Calculated properties

The (110) facet of monoclinic LaTl5Te4 (lanthanum thallium telluride) [#12] (8.9-Å-thick slab) was studied in DFT (r2SCAN), where its IP equals 4.64 eV. Within hybrid DFT (HSE06), substitutional selenium on the phosphorus site (Se_{P}) in cubic Ti4P3 (titanium phosphide) [#220] (1 out of 12) is found to have an energy of substitution of 0.88 eV. Within rVV10, Sc substituting for Zr in ZrRuI6 [P31m] (1 in 6) is found to have an energy of substitution of -0.32 eV. Within SevenNet-0 (machine-learned potential), tetragonal BeAg2I4 (beryllium silver iodide) [#121] (remark: without LO-TO splitting) is found to have a highest optical phonon frequency at Γ of 445 1/cm.